reaction TiCl3I(g) + e⁻ → TiCl3⁺(g) + I(g) + 2e⁻ by CCSD(T)//ωB97X-D3(BJ) (remark: not checked against measurements; some of this molecule's thresholds have a large triples correction) => minimum energy thermochemically required for the reaction at 0 K 11.34 eV
the reaction N2H4* → NH2NH* + H* on Mo(110) precovered with 10.7 O per nm², 1.12 nm² cell by rev-vdW-DF2 (remark: this method missed its lab check on clean surfaces' barriers; the layer has a lower arrangement that the search missed; the barrier may be too high, as the path starts above the reactants' lowest state; any barrier to entering the layer is left out) => transition-state energy relative to the gas-phase reactant -0.94 eV
monoclinic HfO2(-111) hydroxylated to 2.3 bridged and 2.3 terminal OH groups/nm², surface O atom (bonded to 2 H and Hf; donating an H bond to O; 0.1 Å above the adsorbate-free surface's top heavy atom) beside intact adsorbed HfBr4, at a coverage of 0.76/nm² by HSE06 ΔSCF on r2SCAN+rVV10 geometries (remark: its lab check passed, but had no case like this; at best metastable, as a reacted form is lower; a bond of the surface opens) => O 1s core-electron binding energy (CEBE) from the adsorbate-free substrate's vacuum level on a scale anchored to one measured line 538.86 eV, ΔEB(O 1s) relative to the substrate line 3.66 eV
gas-phase dissociative ionization e⁻ + BCl2(OSiMe3) → BCl(OSiMe3) + Cl⁺ + 2 e⁻ by PBE0-D3(BJ)//ωB97X-D3(BJ) (remark: not checked against measurements) => minimum energy thermochemically required for the reaction at 0 K 18.06 eV